Calculated properties

## NaC9H7O7 (P-1), -1% strain applied along the [001] axis
DFT (r2SCAN) results
ε_s: 4.3

## Zr5VC6 (C2/m)
DFT (r2SCAN) results
power reflection coefficient at 589 nm: 45.44 %
193 nm refractive index: 1.923

## CoAu5 (C2/m)
DFT-PBEsol results
atomic volume: 16.0 A^3/atom

## copper germanium sulfide (Imm2)
DFT (r2SCAN) results
atomic volume: 18.3 A^3/atom

## anti-CdI2-type dititanium oxide
PET-MAD-S 1.6 (machine-learned potential) results
atomic volume: 12.2 A^3/atom

## ordered InP0.5As0.5 (R-3m)
SCAN+rVV10 results
atomic volume: 26.9 A^3/atom

## ordered Mg0.5Cd0.5S (P4/mmm)
DFT-PBEsol results
remark: doubtful: the gap is so narrow that the bands may be crossed or inverted
calculated lowest direct band-gap energy E_dir: 1.392 eV

## Th3P4-type U3Sb4, +2.4% biaxial strain parallel to (111)
DFT-PBEsol results
magnetic moment: 0.86 μ_B/atom
observed: unstrained U3Sb4 (Th3P4 type, I-43d): saturation moment per atom = 0.669 μB